Relaxed structures from a DFT study of Mn on C's site in SiC (P63mc); 4H polytype, quasi-cubic (k) C site, Mn relaxed off the site, like an interstitial beside a vacancy

They can include metastable forms, forms that only their symmetry keeps from distorting, and reference structures, such as a clean host or a free molecule. Many lattices were held, and may come from another functional.

A supercell with the defect (35 C, 1 Mn and 36 Si atoms, charge +1, net moment 2 μB), relaxed in r2SCAN:
72
Lattice="9.228 0 0 4.614 7.9917 0 0 0 10.0714" pbc="T T T"
Si 4.601 2.655 0.006
Mn 0.834 0.481 1.52
C 6.203 0.021 1.868
C 4.599 2.654 1.892
C 7.649 2.702 1.885
C 10.767 2.672 1.893
C 6.165 5.27 1.884
C 9.244 5.336 1.883
C 3.12 5.36 1.87
C 7.699 7.986 1.894
Si 12.478 7.203 2.435
Si 6.142 1.783 2.521
Si 4.616 4.425 2.521
Si 7.705 4.447 2.522
Si 10.795 4.478 2.516
Si 9.278 7.108 2.516
Si 3.086 1.78 2.554
Si 9.142 2.009 2.686
Si 6.311 6.91 2.684
C 3.073 1.773 4.433
C 6.156 1.785 4.412
C 4.626 4.437 4.412
C 7.702 4.446 4.41
C 10.783 4.453 4.403
C 9.249 7.109 4.402
C 12.35 7.13 4.368
C 9.224 1.823 4.504
C 6.191 7.075 4.503
Si 0.016 0.008 5.035
Si 6.178 0.002 5.005
Si 4.618 2.665 5.045
Si 3.092 5.347 5.004
Si 9.242 5.335 5.033
Si 3.109 0.001 5.066
Si 1.557 2.69 5.067
Si 7.668 2.689 5.073
Si 6.164 5.294 5.073
C 4.61 2.66 6.93
C 7.675 2.678 6.935
C 10.764 2.664 6.945
C 6.158 5.305 6.935
C 9.227 5.326 6.919
C 12.293 5.321 6.891
C 7.691 7.988 6.944
C 10.757 7.984 6.892
C 13.836 7.987 6.923
Si 1.534 0.884 7.548
Si 7.656 0.897 7.498
Si 4.606 6.18 7.498
Si 10.766 6.214 7.538
Si 4.614 0.885 7.552
Si 6.139 3.543 7.577
Si 3.075 3.551 7.553
Si 9.221 3.555 7.556
Si 7.69 6.206 7.556
C 4.598 0.883 9.446
C 7.617 0.906 9.374
C 3.065 3.539 9.447
C 9.214 3.55 9.448
C 4.593 6.141 9.374
C 7.682 6.202 9.448
C 10.761 6.212 9.436
C 1.52 0.875 9.458
C 6.14 3.543 9.464
Si 13.716 7.917 9.772
Si 7.683 2.66 10.066
Si 10.75 2.681 10.056
Si 6.146 5.321 10.066
Si 9.227 5.326 10.067
Si 12.291 5.309 10.06
Si 7.698 7.966 10.056
Si 10.744 7.988 10.06

A supercell with the defect (127 C, 1 Mn and 128 Si atoms, charge +1, net moment 2 μB), relaxed in r2SCAN:
256
Lattice="12.304 0 0 6.152 10.6556 0 0 0 20.1428" pbc="T T T"
Si 4.602 2.657 0.003
Si 12.296 5.332 0
Si 15.371 5.324 0
Si 10.765 7.982 0
Si 12.296 10.649 -0.001
Mn 0.832 0.48 1.533
C 6.167 0 1.888
C 9.282 0.027 1.869
C 4.604 2.658 1.893
C 7.678 2.666 1.886
C 10.711 2.73 1.889
C 13.831 2.66 1.894
C 3.083 5.341 1.888
C 6.147 5.316 1.886
C 9.223 5.325 1.884
C 12.305 5.337 1.891
C 7.72 7.91 1.889
C 4.664 8.025 1.869
C 10.775 7.988 1.891
C 13.864 8.004 1.882
C 9.219 10.649 1.894
Si 17.094 9.869 2.44
Si 6.151 1.776 2.524
Si 9.215 1.793 2.523
Si 4.614 4.439 2.523
Si 7.687 4.438 2.523
Si 10.749 4.483 2.527
Si 13.847 4.464 2.529
Si 6.16 7.084 2.523
Si 9.257 7.067 2.527
Si 12.327 7.117 2.522
Si 15.412 7.138 2.515
Si 10.789 9.76 2.529
Si 13.888 9.778 2.516
Si 3.086 1.782 2.556
Si 12.198 2.013 2.687
Si 7.842 9.556 2.687
C 3.077 1.777 4.435
C 6.158 1.782 4.415
C 9.238 1.792 4.416
C 4.622 4.443 4.415
C 7.698 4.445 4.415
C 10.773 4.456 4.421
C 13.857 4.456 4.417
C 6.171 7.105 4.416
C 9.245 7.102 4.421
C 12.324 7.116 4.414
C 15.405 7.124 4.406
C 10.787 9.773 4.418
C 13.872 9.78 4.406
C 16.972 9.799 4.376
C 12.301 1.829 4.507
C 7.734 9.739 4.508
Si 6.177 0.006 5.039
Si 9.262 0.01 5.021
Si 4.624 2.67 5.049
Si 7.694 2.67 5.044
Si 3.093 5.347 5.039
Si 6.159 5.328 5.044
Si 12.315 5.342 5.046
Si 4.639 8.016 5.022
Si 10.783 7.994 5.046
Si 13.864 8.004 5.036
Si 0.021 0.012 5.055
Si 3.112 0.003 5.078
Si 1.559 2.694 5.078
Si 10.745 2.695 5.09
Si 9.232 5.33 5.052
Si 7.706 7.958 5.09
C 0.016 0.009 6.936
C 3.093 0.005 6.948
C 6.165 0.004 6.924
C 9.246 0.005 6.914
C 1.551 2.676 6.948
C 4.621 2.668 6.931
C 7.696 2.668 6.929
C 3.086 5.337 6.924
C 6.159 5.33 6.929
C 9.232 5.33 6.935
C 12.312 5.334 6.929
C 4.628 8.005 6.914
C 10.775 7.995 6.929
C 13.854 7.998 6.921
C 10.763 2.677 6.956
C 7.7 7.982 6.956
Si 1.551 0.895 7.571
Si 4.63 0.893 7.568
Si 7.703 0.889 7.554
Si 10.774 0.891 7.565
Si 3.088 3.562 7.568
Si 6.157 3.554 7.562
Si 9.225 3.558 7.575
Si 12.309 3.561 7.571
Si 4.622 6.225 7.554
Si 7.694 6.209 7.575
Si 10.771 6.218 7.563
Si 13.85 6.223 7.557
Si 6.159 8.884 7.565
Si 9.239 8.879 7.571
Si 12.314 8.883 7.557
Si 15.391 8.886 7.551
C 7.694 0.887 9.446
C 4.616 6.218 9.446
C 13.844 6.216 9.448
C 12.306 8.88 9.448
C 15.383 8.88 9.444
C 1.542 0.889 9.458
C 4.619 0.889 9.456
C 10.768 0.888 9.453
C 3.08 3.554 9.456
C 6.152 3.551 9.452
C 9.225 3.553 9.46
C 12.305 3.554 9.457
C 7.69 6.212 9.46
C 10.766 6.215 9.453
C 6.154 8.88 9.453
C 9.231 8.879 9.457
Si 0.003 0.001 10.076
Si 3.08 0.001 10.078
Si 6.156 0 10.073
Si 9.23 0 10.071
Si 1.541 2.667 10.078
Si 4.617 2.665 10.078
Si 7.689 2.663 10.076
Si 10.766 2.665 10.076
Si 3.079 5.331 10.073
Si 6.151 5.327 10.076
Si 9.229 5.328 10.08
Si 12.307 5.33 10.075
Si 4.615 7.993 10.071
Si 7.691 7.991 10.076
Si 10.77 7.992 10.075
Si 13.845 7.993 10.069
C 3.075 -0.001 11.963
C 1.537 2.663 11.963
C 4.612 2.662 11.964
C 7.686 2.662 11.961
C 10.764 2.663 11.961
C 3.074 5.326 11.959
C 6.148 5.325 11.961
C 9.226 5.327 11.962
C 12.303 5.328 11.96
C 7.689 7.99 11.961
C 10.766 7.991 11.96
C 13.84 7.99 11.955
C 16.915 7.989 11.957
C 6.15 10.654 11.96
C 12.302 10.654 11.959
C 15.377 10.654 11.957
Si 3.074 1.775 12.591
Si 6.15 1.774 12.591
Si 9.225 1.775 12.585
Si 12.302 1.776 12.586
Si 4.611 4.439 12.591
Si 7.688 4.439 12.589
Si 10.765 4.441 12.587
Si 13.84 4.439 12.589
Si 6.15 7.101 12.585
Si 9.229 7.102 12.587
Si 12.303 7.103 12.588
Si 15.376 7.102 12.584
Si 7.689 9.767 12.586
Si 10.765 9.767 12.589
Si 13.838 9.765 12.584
Si 16.915 9.766 12.582
C 3.07 1.773 14.487
C 6.146 1.773 14.485
C 9.222 1.774 14.478
C 12.298 1.774 14.48
C 4.609 4.437 14.485
C 7.686 4.438 14.482
C 10.762 4.442 14.478
C 13.836 4.436 14.485
C 6.147 7.1 14.478
C 9.227 7.1 14.478
C 12.299 7.102 14.482
C 15.37 7.098 14.476
C 7.685 9.764 14.48
C 10.759 9.765 14.485
C 13.831 9.763 14.476
C 16.909 9.763 14.475
Si 4.608 2.66 15.105
Si 7.683 2.661 15.102
Si 10.758 2.667 15.089
Si 13.834 2.659 15.102
Si 6.146 5.323 15.102
Si 9.223 5.325 15.101
Si 12.298 5.326 15.102
Si 15.372 5.323 15.102
Si 7.689 7.983 15.089
Si 10.761 7.988 15.102
Si 13.834 7.987 15.1
Si 16.905 7.983 15.086
Si 15.365 10.649 15.086
Si 9.22 10.651 15.102
Si 12.296 10.652 15.102
Si 18.446 10.65 15.087
C 4.602 2.657 16.996
C 7.679 2.659 16.992
C 10.753 2.671 16.974
C 13.828 2.655 16.999
C 6.142 5.32 16.992
C 9.22 5.323 16.991
C 12.295 5.324 16.993
C 15.367 5.318 16.993
C 7.69 7.976 16.974
C 10.758 7.986 16.993
C 13.831 7.985 16.991
C 16.896 7.974 16.969
C 9.213 10.648 16.999
C 12.289 10.649 16.993
C 15.354 10.645 16.969
C 18.435 10.643 16.983
Si 1.521 0.878 17.606
Si 4.602 0.882 17.622
Si 7.672 0.883 17.615
Si 10.722 0.897 17.56
Si 3.065 3.544 17.622
Si 6.14 3.545 17.623
Si 9.213 3.549 17.617
Si 12.288 3.549 17.615
Si 4.601 6.202 17.615
Si 7.681 6.204 17.617
Si 10.756 6.21 17.621
Si 13.832 6.21 17.621
Si 6.138 8.837 17.56
Si 9.218 8.867 17.615
Si 12.294 8.873 17.621
Si 15.368 8.872 17.609
C 10.692 0.909 19.443
C 6.134 8.804 19.443
C 1.517 0.876 19.525
C 4.6 0.88 19.522
C 7.668 0.883 19.512
C 3.062 3.542 19.522
C 6.137 3.542 19.519
C 9.215 3.547 19.515
C 12.286 3.551 19.516
C 4.6 6.198 19.512
C 7.68 6.205 19.515
C 10.756 6.209 19.519
C 13.833 6.211 19.518
C 9.218 8.863 19.516
C 12.296 8.873 19.518
C 15.375 8.876 19.508
Si 18.331 10.583 19.845
Si 9.202 0 20.128
Si 7.677 2.659 20.14
Si 10.753 2.668 20.136
Si 13.821 2.683 20.126
Si 6.142 5.318 20.14
Si 9.22 5.322 20.139
Si 4.601 7.969 20.128
Si 7.687 7.977 20.136
Si 13.84 7.99 20.137
Si 9.234 10.628 20.125

A supercell with the defect (35 C, 1 Mn and 36 Si atoms, charge +1, net moment 2 μB), relaxed in HSE06 with r2SCAN's correction to the forces for the k-mesh:
72
Lattice="9.2062 0 0 4.6031 7.9728 0 0 0 10.0483" pbc="T T T"
Si 4.585 2.646 0.01
Mn 0.849 0.491 1.508
C 6.19 0.019 1.868
C 4.585 2.646 1.891
C 7.63 2.693 1.885
C 10.735 2.665 1.894
C 3.112 5.349 1.869
C 6.148 5.258 1.883
C 9.22 5.322 1.881
C 7.676 7.962 1.895
Si 12.457 7.192 2.427
Si 6.128 1.78 2.519
Si 4.605 4.416 2.519
Si 7.687 4.439 2.519
Si 10.771 4.47 2.513
Si 9.258 7.092 2.513
Si 3.078 1.777 2.553
Si 9.12 2.006 2.692
Si 6.296 6.895 2.69
C 3.07 1.775 4.428
C 6.147 1.787 4.405
C 4.62 4.432 4.405
C 7.689 4.442 4.403
C 10.762 4.449 4.395
C 9.232 7.099 4.395
C 12.328 7.12 4.356
C 9.207 1.824 4.503
C 6.181 7.064 4.502
Si 0.017 0.011 5.03
Si 6.166 0.005 4.994
Si 4.608 2.662 5.037
Si 3.086 5.339 4.994
Si 9.222 5.326 5.024
Si 3.105 0.004 5.06
Si 1.555 2.689 5.061
Si 7.65 2.687 5.066
Si 6.151 5.284 5.066
C 4.598 2.654 6.918
C 7.654 2.673 6.924
C 10.738 2.658 6.934
C 6.142 5.291 6.925
C 9.204 5.313 6.907
C 12.262 5.308 6.877
C 7.671 7.969 6.933
C 10.729 7.964 6.877
C 13.801 7.967 6.913
Si 1.526 0.879 7.535
Si 4.599 0.88 7.539
Si 7.633 0.892 7.484
Si 3.063 3.541 7.539
Si 9.195 3.544 7.542
Si 4.59 6.161 7.484
Si 7.668 6.189 7.542
Si 10.736 6.197 7.523
Si 6.12 3.532 7.566
C 1.504 0.865 9.438
C 4.578 0.876 9.429
C 7.588 0.899 9.354
C 3.05 3.524 9.429
C 6.117 3.529 9.448
C 9.183 3.536 9.43
C 4.574 6.119 9.355
C 7.656 6.182 9.43
C 10.728 6.191 9.417
Si 13.674 7.893 9.749
Si 7.66 2.65 10.047
Si 10.718 2.672 10.035
Si 6.126 5.307 10.046
Si 9.2 5.311 10.047
Si 12.256 5.294 10.041
Si 7.674 7.945 10.035
Si 10.713 7.966 10.04

A supercell with the defect (35 C, 1 Mn and 36 Si atoms, charge +1, net moment 2 μB), relaxed in PBEsol with r2SCAN's correction to the forces for the k-mesh:
72
Lattice="9.2371 0 0 4.6185 7.9995 0 0 0 10.0796" pbc="T T T"
Si 4.6 2.655 0.009
Si 7.685 2.656 0
Si 6.143 5.324 0
Mn 0.92 0.533 1.504
C 6.213 0.018 1.875
C 4.598 2.654 1.896
C 7.65 2.701 1.889
C 10.773 2.67 1.897
C 6.165 5.271 1.888
C 9.25 5.339 1.886
C 3.122 5.371 1.876
C 7.7 7.992 1.898
Si 12.507 7.221 2.434
Si 6.146 1.785 2.527
Si 4.619 4.429 2.527
Si 7.713 4.454 2.53
Si 10.804 4.483 2.521
Si 9.285 7.115 2.521
Si 3.089 1.783 2.564
Si 9.147 2.002 2.69
Si 6.306 6.92 2.686
C 3.079 1.781 4.443
C 6.165 1.793 4.418
C 4.634 4.446 4.418
C 7.714 4.456 4.418
C 10.797 4.463 4.409
C 9.262 7.123 4.408
C 12.371 7.145 4.366
C 9.236 1.828 4.514
C 6.198 7.088 4.511
Si 0.018 0.012 5.046
Si 6.186 0.005 5.009
Si 9.252 5.343 5.04
Si 3.097 5.358 5.008
Si 3.112 0.003 5.074
Si 1.558 2.696 5.076
Si 4.622 2.67 5.053
Si 7.675 2.696 5.081
Si 6.17 5.302 5.081
C 4.612 2.662 6.939
C 7.679 2.679 6.947
C 6.161 5.309 6.947
C 9.233 5.33 6.928
C 12.302 5.326 6.898
C 10.765 7.989 6.898
C 13.846 7.993 6.933
C 10.771 2.664 6.957
C 7.694 7.995 6.956
Si 7.661 0.891 7.51
Si 4.604 6.186 7.51
Si 10.771 6.217 7.547
Si 1.527 0.879 7.564
Si 4.614 0.882 7.561
Si 6.14 3.542 7.59
Si 3.073 3.552 7.561
Si 9.224 3.555 7.565
Si 7.692 6.208 7.565
C 7.616 0.898 9.389
C 4.587 6.141 9.389
C 10.762 6.211 9.447
C 1.511 0.87 9.475
C 4.594 0.878 9.457
C 3.06 3.536 9.457
C 6.137 3.54 9.478
C 9.212 3.547 9.459
C 7.68 6.2 9.459
Si 13.725 7.922 9.815
Si 10.753 2.684 10.064
Si 9.229 5.328 10.078
Si 12.295 5.312 10.073
Si 7.701 7.969 10.064
Si 10.749 7.991 10.072
